Crystal, Space group, Case, Theory, Remark, ¹⁷O quadrupole coupling constant [MHz], Voronoi spin population of the atom [electrons]
monoclinic HfO₂, P2₁/c, "tin-tungsten pair (Sn_Hf–W_Hf), charge -1, spin 1/2, about C1 symmetry, nucleus: O with 3 Hf at 2.12 to 2.19 Å and 1 Sn at 2.33 Å, 5.57 Å from the atom with the most spin", r²SCAN on HSE06 geometries, this charge is never the stable one; may be spin-contaminated, -0.76, -0.080
corundum (Al₂O₃), -, "carbon-lanthanum pair (C_Al–La_Al), charge 0, spin 1/2, about C1 symmetry, nucleus: O with 1 C at 1.34 Å, 2 Al at 1.90 to 2.10 Å and 1 La at 2.19 Å, 1.34 Å from the atom with the most spin", r²SCAN on HSE06 geometries, -, -8.45, 0.066